First-principles data

* CaMgScAg3 [I4/mmm]: HSE06 hybrid DFT average volume per atom 21.7 A^3/atom
* Sr3Ti2PbO9 [P-3m1]: r2SCAN meta-GGA computed E_g^dir 3.129 eV
* Mg2InSbO6 [R3]: DFT (PBEsol) (remark: doubtful) hole eff. mass (directional harmonic avg.) 2.825 m_e
* MgTa2C [P63/mmc]: MACE-MPA-0 (machine-learned potential) (remark: without LO-TO splitting) highest phonon wavenumber at q = 0 (without LO–TO splitting) 510 cm⁻¹
* Al2AsP [P-4m2]: HISS highest zone-center phonon frequency of the computed cell 431.0 cm⁻¹
* InB3N4 [P-43m], biaxially strained by -1% in the (111) plane: GFN1-xTB (tight binding) average volume per atom 8.1 A^3/atom
* Rb5InC2O6F2 [Pm]: r2SCAN meta-GGA computed band gap 3.88 eV
* PdNiSi2 [P4/mmm]: MS-PBEl (remark: doubtful: it includes the strain energy of another functional's geometry) E_form -0.26 eV/atom
* Lu4Te3S3 [Pm]: HSE06 hybrid DFT crystal density 6.655 g/cc, mean distance to the closest neighbouring atom 2.736 Å, a-axis length 7.056 Å, unit cell dimension b 4.083 Å, c lattice constant 10.60 Å, angle between the a and c axes of the conventional cell 105.6 °
* Ba4N2ClI [R-3m]: DFT (PBEsol) hole eff. mass (directional harmonic avg.) 1.445 m_e, shear modulus (VRH average) 19.08 GPa, Hill-averaged Young's modulus 49.88 GPa, C11 65.77 GPa, C12 29.82 GPa
* strontium dithionate [R3]: r2SCAN+D3(BJ) average volume per atom 18.6 A^3/atom
* W2Se3Te [P3m1], biaxially strained by +3% in the (0001) plane: r2SCAN+rVV10 lowest Γ-point phonon frequency excluding acoustic modes (imaginary reported as negative) 21.11 cm⁻¹
* Sr2ScLaIr [P4/mmm]: revTPSS E_form 0.19 eV/atom
* ZnAl2SiP4 [I-42m]: B3LYP+SOC computed band gap 2.86 eV
* rhombohedral germanium telluride, +1% uniaxial deformation along [1-100]: r2SCAN meta-GGA (remark: without LO-TO splitting) highest phonon wavenumber at q = 0 (without LO–TO splitting) 155 cm⁻¹ [experimental value: unstrained GeTe (rhombohedral, R3m): highest zone-centre phonon = 140 cm⁻¹ (A1 mode, Raman)]
* GaAlIn2As2PSb [Pm]: r2SCAN meta-GGA avg. distance from Al to its 4 NNs 2.520 Å, avg. distance from In to its 4 NNs 2.652 Å
* Cu2SnO3 [Imm2]: DFT (PBEsol) density of states within about 0.2 eV of the Fermi energy 0.235 states/eV per atom
* Ti6AlSb2 [P-62m], same cell size and shape as Ti6SnSb2: HSE06 hybrid DFT computed band gap 0.00 eV
* ZrTiTa2Mo6 [Amm2], -1.5% (001) biaxial strain, out-of-plane dimension fixed: OFR2 density of states within about 0.2 eV of the Fermi energy 0.830 states/eV per atom
* wurtzite-derived Mg2SbN3 [Cmc21]: r2SCAN+D3(BJ) E_form -0.58 eV/atom
* Ag3AuTeSe [R3], +1.6% biaxial strain in the (0001) plane, other dimensions held: M08-HX computed band gap 3.71 eV
* MgHgTe2 [I-42d]: PBEsol+D3(BJ) lowest Γ-point phonon frequency excluding acoustic modes (imaginary reported as negative) 17.62 cm⁻¹
* zinc-blende GaN [F-43m], +3% shear strain between [110] and [001]: Tersoff (force field) strain-induced change in total energy 4.102 meV per atom, τ 3.856 GPa
* Fr2MoOCl5 [I4mm]: DFT (PBEsol) CBM effective mass 1.82 m_e
* MgCdZn2O4 [I-4m2]: LDA (VWN) (remark: doubtful: the gap is so narrow that the bands may be inverted) hole eff. mass (directional harmonic avg.) 0.678 m_e
* CaZn3Se4 [R3m]: DFT (PBEsol) computed band gap 1.22 eV
* TaWMo2S8 [P3m1], biaxially strained by +1% in the (0001) plane: r2SCAN+D3(BJ) density of states within about 0.4 eV of the Fermi energy 0.178 states/eV per atom, strain-induced change in total energy 3.191 meV per atom, average in-plane stress (tensile positive) 2.825 GPa
* TiMoPtAl [Pmmm]: EAM (force field) (remark: doubtful: it relaxed to a cell whose proportions differ from the given one's by over 8%; without LO-TO splitting) highest phonon wavenumber at q = 0 (without LO–TO splitting) 280 cm⁻¹
* Au4MnCu [P2/m]: r2SCAN+rVV10 (remark: doubtful: the cell and its end members may not have kept one structure) energy relative to the composition-weighted average of Au2Cu and Au2Mn in their I4/mmm forms 24.42 meV per atom
* MgAg2TiS4 [I-42m]: r2SCAN meta-GGA E_form -1.01 eV/atom
* Mg2SeTe [P-4m2]: DFT-LDA computed E_g^dir 1.762 eV
* La2In2Si3Ge [P3m1]: MACE-MPA-0 (machine-learned potential) compression modulus 65 GPa